Computed values

Q: What does rSCAN give for cubic ordered Cd₀.₂₅Hg₀.₇₅S in #215?
A: The computed minimum direct band gap is 0.202 eV.

Q: What does B3LYP give for trigonal GaB₃As₃Sb in #156?
A: The computed minimum direct band gap is 1.318 eV.